First-principles data

MACE-MPA-0+D3(BJ) (machine-learned potential) gives trigonal Mo3S5Se3W (P3m1, trigonal) (-0.8% (0001) biaxial strain) a cell volume per atom of 18.4 Å³ per atom.

MACE-MPA-0+D3(BJ) (machine-learned potential) predicts that orthorhombic ordered MoS1.5Te0.5 (Imm2, orthorhombic) (+1.5% (010) biaxial strain) has a cell volume per atom of 19.9 Å³ per atom.

PET-OMat-S+D3(BJ) (machine-learned potential) gives Y2ScAlN4 (R-3m) (R3m order with 40% unlike pairs) a cell volume per atom of 12.0 Å³ per atom.

MACE-MPA-0 (machine-learned potential) predicts that rhombohedral ordered PbGe0.5Si0.5 (R3m, rhombohedral) has a G_VRH of 6.86 GPa, a VRH-averaged elastic modulus E of 19.48 GPa, a C11 of 58.90 GPa, a C12 of 29.58 GPa, a C13 of 31.86 GPa and a C33 of 64.70 GPa.

MACE-MPA-0 (machine-learned potential) predicts that Hf2ZrMoN4 (P3m1) has a cell volume per atom of 11.8 Å³ per atom.

PBEsol predicts that orthorhombic O6Pb2Zr (C222, orthorhombic) (at 1.5 gigapascals) has a cell volume per atom of 24.8 Å³ per atom.

PBEsol predicts that Li2Si (R-3m) (-3% uniaxial strain along [0001], other dimensions held) has a nearest-neighbor distance averaged over all atoms of 2.465 angstrom, a shortest Li nearest-neighbour distance of 2.541 angstrom and a first-shell Li bond distance (max.) of 3.102 angstrom.

PBE predicts that monoclinic Al2Ga3InP6 (Pm, monoclinic) has a frequency of the lowest Γ-point optical mode (negative values denote imaginary frequencies) of 63.29 cm^-1, an orientationally averaged electronic relative permittivity εr,∞ of 9.844 and a polarization-averaged long-wavelength refractive index of 3.138.

LDA gives tetragonal AsMnNa (P4/nmm, tetragonal) (-1.2% (110) biaxial strain) a total magnetic moment per atom of 0.00 Bohr magnetons per atom.

PBEsol gives monoclinic As5Ga2In4P (C2, monoclinic) (+1.5% (001) biaxial strain) a unit cell dimension a of 5.986 angstrom, a b lattice parameter of 18.09 angstrom, a lattice parameter c of 5.803 angstrom, a density ρ of 5.309 g/cc, a nearest-neighbor distance averaged over all atoms of 2.534 angstrom and a shortest As nearest-neighbour distance of 2.494 angstrom.

PBE+D4 gives cubic CaHg5 (F-43m, cubic) (remark: doubtful) a DOS(EF) of 0.501 states/eV per atom.

PBEsol gives orthorhombic Mo2Si8TaW (Pmmm, orthorhombic) a density of states within about 0.4 eV of the Fermi energy of 0.218 states/eV per atom.